Calculations on ScLiSTe (R3̄m) with LDA yield a hole mass (harmonic mean over directions) of 1.089 m_e.

With PET-MAD-S 1.6 (machine-learned potential), we obtain for Ag₄Au₂TaNbSe₈ (P4̄m2) an elastic constant C44 of 9.48 GPa, a highest zone-centre vibration of the computed cell of 282.9 cm⁻¹, a Poisson's ratio (Hill average) of 0.267, a longitudinal speed of sound in a polycrystal of 2.636 km/s, a transverse speed of sound in a polycrystal of 1.485 km/s and an elastic Debye temperature of 159.7 K.

With r2SCAN, we obtain for Hf2C (Fd-3m) a lattice constant a of 9.230 Å, a density of 12.47 g/cm³ and a mean distance to the nearest neighbour of 2.257 Å.

Calculations on Mg2Cu6C (Fm-3m) with HSE06 yield a formation energy of 0.20 eV/atom.

Calculations on RuPdNi₂ (P4/mmm) with r2SCAN+rVV10 (remark: doubtful: a missing or small moment may come from starting with too little spin, or none) yield a density of states within about 0.2 eV of the Fermi level of 1.611 states/eV per atom and a mean Fermi velocity of 2.758 10⁵ m/s.

Calculations on Zr₂B (R3m) with HSE06 (remark: doubtful: it includes the strain energy of another functional's geometry) yield a formation energy of -0.52 eV/atom.

With LDA, we obtain for Mo2TiSe6 (C2/m) (remark: doubtful) a density of states within about 0.2 eV of the Fermi level of 0.324 states/eV per atom.

With HSE12+SOC, we obtain for SrCa₅Se₆ (C2/m) a computed band gap of 3.18 eV.

With r2SCAN, we obtain for GaAlPAs (R3m) a volume of 21.6 Å³/atom.

With TM, we obtain for ordered Rb₂Se₀.₅S₂.₅ (Cm) a hole mass (harmonic mean over directions) of 2.462 m_e.

With HSE06, we obtain for Ca5B3O9F (Cm) (at 8 GPa) a computed band gap of 6.42 eV.

Calculations on K₂TlTaSe₄ (I4̄2m) with r2SCAN+D3(BJ)-ATM yield a lowest optical phonon at the zone centre (negative if imaginary) of 39.24 cm⁻¹, a mean electronic relative permittivity of 5.046, a long-wavelength refractive index (mean over directions) of 2.246 and a birefringence (extraordinary less ordinary index) of 0.352.

Calculations on CdIn₂SiO₆ (R3̄) with GW (G0W0 from PBEsol) yield a computed band gap of 2.57 eV.

With r2SCAN, we obtain for NbWSiC₃ (P3m1) a volume of 12.4 Å³/atom.

Calculations on AgLiCu₂Br₄ (I222) (using the KLiCu₂Br₄ cell parameters) with HSEsol yield a lowest optical phonon at the zone centre (negative if imaginary) of -31.38 cm⁻¹.

Calculations on Cu₂VTe₃S (Cm) with SCAN+rVV10 yield a volume of 25.3 Å³/atom.

With r2SCAN, we obtain for In₂CS (I4̄2d) a hole mass (harmonic mean over directions) of 0.216 m_e.

With LDA, we obtain for YZrP2 (R-3m) a density of states within about 0.2 eV of the Fermi level of 0.379 states/eV per atom and a mean Fermi velocity of 6.375 10⁵ m/s.

With PBEsol, we obtain for BaMg2O3 (Immm) (at 4 GPa) a lowest optical phonon at the zone centre (negative if imaginary) of 118.2 cm⁻¹, a mean lattice thermal conductivity at 300 K of 11.32 W/(m K) and a mean lattice thermal conductivity at 300 K with a single isotope of each element of 11.56 W/(m K).

With r2SCAN, we obtain for CuAlO2 (C2/m) a computed band gap of 2.25 eV.

Calculations on FrK₂TaO₄ (I4̄2m) with MS1 yield an electron effective mass of 0.48 m_e.

With AM05, we obtain for CaHfSb₂ (R3m) an elastic constant C13 of 49.45 GPa, an elastic constant C33 of 96.27 GPa, an elastic constant C44 of 39.07 GPa, a Poisson's ratio (Hill average) of 0.304, a longitudinal speed of sound in a polycrystal of 3.719 km/s and a transverse speed of sound in a polycrystal of 1.971 km/s.

With MS0, we obtain for SrMgZnAl2 (Imm2) a computed band gap of 0.00 eV.

Calculations on Na₂SnTeO₆ (R3) (+2% uniaxial deformation along [0001], cell otherwise fixed) with MACE-MPA-0 (machine-learned potential) yield an energy relative to the unstrained cell of 1.350 meV/atom and a uniaxial stress, positive in tension of 1.533 GPa.